Ta2SrAs2O9 [R-3m] by DFT-HSE06 → computed band gap 4.7 eV
perovskite CaCsH3 [Pm-3m] by G0W0 with spin-orbit coupling → computed band gap 5.8 eV
Cr2Li2O7 [P-3] by DFT-HSE06 → computed band gap 3.3 eV
Bi2Li2RbSbSe3S3 [C2/m] by DFT-HSE06 → computed band gap 1.8 eV
ScMg2CuSe4 [Cm] by DFT-r2SCAN → computed band gap 1.3 eV
Cs3GdLu2O6 [P63/mcm] by DFT-HSE06 → computed band gap 4.0 eV
Ga2Ni6O9 [P-31m] by DFT-HSE06 → computed band gap 4.3 eV
CuHgBe2GaTe5 [C2221] by DFT-HSE06 → computed band gap 1.5 eV